1. non-polar orthorhombic (Pbcn) HfO2 with Al on 6.25% of the cation sites and compensating vacancies on 1.56% of the O sites, clamped to the polar phase's (001) plane at -1% biaxial strain, in its own lowest orientation, one quasi-random Hf30Al2O63 cell: r2SCAN (remark: not checked against measurements) shortest edge of the pseudocubic cell 4.960 Å, middle edge of the pseudocubic cell 5.191 Å, longest edge of the pseudocubic cell 5.639 Å